| Crystal | Space group | System | Functional | Remark | Result |
|---|---|---|---|---|---|
| Pca2_1 HfO2 (010) slab in vacuum (6 cation layers) | - | polar c axis, 1 O replaced with Cl (2 Cl per O) on each face of a 26 Å² surface cell | HSE06 on r2SCAN+rVV10 geometries | this method missed its lab check; the k-mesh can miss a band edge | IE from the bulk valence band edge (two-face mean) 9.70 eV |
| C-substituted Pbca ZrO2 (antipolar orthorhombic), C/(all cations) = 6.25% | - | zero pressure, one Zr30C2O64 SQS | LDA | not checked against measurements | ΔE relative to the polar Pca2_1 phase -3.8 meV per formula unit |
| bare Mo(110) | - | MoO2Cl2 adsorbed on a full inhibitor layer of C6H6 (bound by C6H6 → C6H5* + ½ H2; 2.6 per nm²), less one molecule per cell,, 1.54 nm² cell | r2SCAN+rVV10 | - | nearest-neighbor distance from the molecule's O to surface Mo 2.07 Å; shortest Mo_mol···Mo_surf contact 2.52 Å; Δz of the precursor's Mo from the undisturbed layer's top heavy atom, positive above it -0.5 Å; total Bader charge of the adsorbed molecule -2.52 e |
| silicon | - | defect pair of H in an interstitial position and H in an interstitial position, charge 0, nearly D2d symmetry, local vibrational mode: the highest of 4, mainly a stretch of H-H | r2SCAN | - | harmonic wavenumber ν̃ 3787 cm-1; harmonic wavenumber for a supercell of 64 lattice sites with single-k-point sampling 3786 cm-1; wavenumber ν̃ in the harmonic approximation for ²H on both H sites of the defect 2679 cm-1 |
| HfSiO4 | I41/amd | interstitial Cl | r2SCAN | this charge state isn't settled | minimum Cl–O interatomic distance in charge state +4 1.52 Å; minimum Cl–O interatomic distance in charge state +1 1.84 Å; minimum Cl–O interatomic distance in charge state 0 2.10 Å; minimum Cl–Si interatomic distance in charge state -1 2.22 Å |
| an O vacancy with 2 N in place of 2 O beside it near the interface of amorphous HfO2 on amorphous In3GaZn2O8 | - | 0.1 Å into the amorphous HfO2 from interface 1 | HISS | one site in one model; a metastable level in HSE06; the glass itself may hold the carrier; the defect moves or rebonds away from this site; a nearby site is lower; a lower state of another sort isn't counted; includes a wider rearrangement of the stack; the same calculation in HSE06 missed its lab check | trap energy ET − EV for the +3/+2 transition, with respect to the a-In3GaZn2O8 valence band 2.89 eV |
| Na in place of Ba at the 180° domain wall on (100) in tetragonal BaTiO3 | - | with a and b clamped to SrTiO3, charge -1, defect at (0, 0, 0) of the non-polar parent's cell, one defect per 65 Å² of wall | r2SCAN+rVV10 | - | distance from Na to its nearest bonded neighbour at the lowest-energy domain-wall site 2.57 Å; QB(Na), lowest-energy site at the wall 0.90 e; shortest Na bond length in the preferred domain 2.56 Å; Bader charge of Na in its preferred domain 0.90 e |
| gas-phase reaction Ru(chd)(CO)2 + Si(OH)(OSiH3)3 → RuH(OSi(OSiH3)3)(chd)(CO)2 | - | second reactant: a molecular model of a lone silanol; surface modeled: silica; chd: 1,3-cyclohexadiene | transition-state theory with Eckart tunneling on PBE0-D3(BJ)//ωB97X-D3(BJ) | not checked against measurements; part of the path wasn't followed, so the barrier may be higher | log₁₀ of the second-order rate constant (cm³ molecule⁻¹ s⁻¹) in the infinite-pressure limit at 100 °C -26.8; log₁₀ of the second-order rate constant (cm³ molecule⁻¹ s⁻¹) in the infinite-pressure limit at 200 °C -25.0; log₁₀ of the second-order rate constant (cm³ molecule⁻¹ s⁻¹) in the infinite-pressure limit at 300 °C -23.7; log₁₀ of the second-order rate constant (cm³ molecule⁻¹ s⁻¹) in the infinite-pressure limit at 400 °C -22.8 |
| gas-phase dissociation Si2Me6 → SiMe3 + SiMe3 | - | - | PBE0-D3(BJ)//ωB97X-D3(BJ) | not checked against measurements | bond dissociation energy D_0 3.29 eV |
| the third transition state in the aqueous cleavage of the Ge-O bond of Ge(OH)3-OGe(OH)3 (a cluster model of GeO2) by H2PO4⁻ | - | 3 further explicit waters, etchant at 1 mol/L, associative path; at this point: Ge-O breaks | B3LYP-D4/C-PCM | - | germanium–oxygen separation along the bond to the leaving group 2.450 Å; unsigned wavenumber of the imaginary mode 70 cm-1 |
| gaseous SeOF3 | - | name: trifluorooxoselenium | ωB97M-V//ωB97X-D3(BJ) | - | F 2p contribution to the hole orbital after ionisation without geometry relaxation 48 %; Se 4s contribution to the hole orbital after ionisation without geometry relaxation 20 %; Se 4p contribution to the hole orbital after ionisation without geometry relaxation 16 %; O 2p contribution to the hole orbital after ionisation without geometry relaxation 13 %; root-mean-square orbital radius r_rms of the electron removed by vertical ionization 1.6 Å |
| cubic scandium(III) oxide | - | defect pair of a N substitutional on O and the O vacancy, q = -1 | r2SCAN | leaves out electrons in basins with no nucleus | Q_Sc (Bader, single atom at r = 1.6 Å from the defect centre) 1.84 e; Q_Sc (Bader, single atom at r = 1.7 Å from the defect centre) 1.89 e; Q_O (Bader, single atom at r = 2.7 Å from the defect centre) -1.39 e; Q_O (Bader, single atom at r = 2.8 Å from the defect centre) -1.40 e; Q_Sc (Bader, single atom at r = 2.8 Å from the defect centre) 2.03 e; Q_O (Bader, single atom at r = 2.9 Å from the defect centre) -1.38 e |